amorphous Ga-Zn-O with Ga:Zn = 5:1, H atom (neighbours Ga at 1.66 Å (which has 3 O), Ga at 1.77 Å (3 O); nearest O at 2.55 and 2.65 Å) at an O vacancy holding one H (charge +1; as H on metal; the missing O was bonded to 3 Ga and 1 Zn; nearest metals Ga at 1.7 Å, Ga at 2.1 Å, Ga at 2.3 Å, Zn at 2.8 Å and Ga at 3.5 Å) / HSE06 on r2SCAN geometries (remark: such values missed their lab check, which had only other elements; a learned potential made the glass) / ²H quadrupole coupling constant C_Q 0.073 MHz / η$_{Q}$ 0.33
H$_{2}$PO$_{4}$⁻-mediated Si–N bond breaking in the Si(OH)$_{2}$F-NHSiH$_{3}$ cluster model of silicon nitride in water, 3 further explicit waters, etchant at 1 mol/L, associative path / ωB97M-V/SMD//B3LYP-D4 (remark: this method missed its lab check; the change with temperature is unreliable; ωB97M-V's Si-N barriers are far below those from measured etch rates) / effective activation Gibbs energy at 80 °C (maximum rise above the lowest preceding minimum, reactants included) 51.0 kJ mol⁻¹ / per-bond log10 TST rate (rate in s⁻¹) for 1 M etchant at T = 80 °C 5.3 / effective activation Gibbs energy at 160 °C (maximum rise above the lowest preceding minimum, reactants included) 68.6 kJ mol⁻¹ / per-bond log10 TST rate (rate in s⁻¹) for 1 M etchant at T = 160 °C 4.7
structurally rearranged amorphous Si$_{3}$N$_{4}$ surface bearing NH$_{2}$ and NH groups, one impact of a neutral 25 eV He atom, incident along the normal, aimed at a point 0.1 Å from the highest Si atom, on a line that passes 0.60 Å from H 0.7 Å above the top and 0.66 Å from N at the top, slab at 0 K, at the moment of the greatest force on the projectile / r2SCAN molecular dynamics (remark: one trajectory, not a mean; a learned potential made the glass) / projectile force F$_{proj}$ 32.5 eV/Å / distance between the projectile and the nearest H atom 0.98 angstrom / depth of the projectile relative to the highest host atom (positive below, negative above) -0.76 angstrom / projectile KE 10.85 eV
Al(Me-amd)Cl2 adsorbed on Al/Ni-terminated NiAl(110), Me-amd: N,N'-dimethylacetamidinate / detailed balance with unit sticking on optB88-vdW//rev-vdW-DF2 (remark: the same calculation in rev-vdW-DF2 missed its lab check on binding energies) / log10(k$_{d}$/s⁻¹) for desorption at 200 °C 2.4
indium arsenide (F$\bar{4}$3m), in uniaxial strain normal to (111), lateral lattice held / RPBE (remark: not checked against measurements) / σ$_{ideal}$ (uniaxial strain, first true-stress peak) 7.17 GPa / engineering strain corresponding to the ideal tensile strength 14 %
tantalum nitride (P$\bar{6}$2m), manganese interstitial (Mn$_{i}$) / PBEsol on r2SCAN geometries (remark: not checked against measurements; may not be converged with the cell's size) / Mn defect formation energy (reference: elemental bulk Mn) 6.81 eV
α-cristobalite SiO$_{2}$(101) with a single-silanol density of 4.9 nm⁻², band of the Hf-O stretch of O bonded to Hf and Ti (mixed with the Hf-O stretch of OH bonded to Hf; one mode per cell) at the reacting site after the step Hf-O-H* + Ti(OMe)4 → Hf-O-Ti(OMe)3* + MeOH (earlier: HfCl4 binds at O-H and loses Cl as HCl, then H2O replaces the grafted group's Cl with OH, releasing HCl (three times)), 1.6 nm² cell / DFT (PBEsol) (remark: the product may have lower forms) / d$_{avg}$ of the bonds involved in the stretching mode 2.077 angstrom
a-In–Ga–Zn–O with cation ratio In:Ga:Zn = 5:1:3, O atom (bonded to 4 In at 2.11 to 2.21 Å), defect-free, quenched sample 5 / r2SCAN meta-GGA (remark: such values missed their lab check; a learned potential made the glass) / ¹⁷O quadrupole coupling constant (C_Q) 2.27 MHz / η$_{Q}$ 0.17